Task: estimate the r²SCAN result for La6Ir3Sb in P2_1/m.
Answer: density of electronic states at εF 0.62 per eV per atom

Q: What does r²SCAN give for Mg4Pt2InGa in P-6m2?
A: The density of electronic states at εF is 0.30 per eV per atom.

Q: What does r²SCAN give for Sr2NiIrIn4 in Amm2?
A: The density of electronic states at εF is 0.47 per eV per atom.

Task: estimate the r²SCAN result for HfNbMn2 in I4/mmm.
Answer: density of electronic states at εF 0.50 per eV per atom

Q: What does r²SCAN give for MgPdAl2 in Cmcm?
A: The density of electronic states at εF is 0.28 per eV per atom.

Q: What does r2SCAN+rVV10 give for Rb2LaPaSe4 in P2/m?
A: The density of electronic states at εF is 0.39 per eV per atom.

Task: estimate the r²SCAN result for YZnGe2 in I4/mmm.
Answer: density of electronic states at εF 0.29 per eV per atom

Task: estimate the r²SCAN result for ScIrCuSn in F-43m.
Answer: density of electronic states at εF 0.48 per eV per atom

Q: What does r²SCAN give for La2InSn8 in P4/mmm?
A: The density of electronic states at εF is 0.52 per eV per atom.

Q: What does r²SCAN give for YZr11 in P6/mmm?
A: The density of electronic states at εF is 1.02 per eV per atom.

Q: What does r²SCAN give for Ti5Rh in Cmmm?
A: The density of electronic states at εF is 0.86 per eV per atom.

Task: estimate the r2SCAN+rVV10 result for Pt2AuBi4 in Fd-3m.
Answer: density of electronic states at εF 0.39 per eV per atom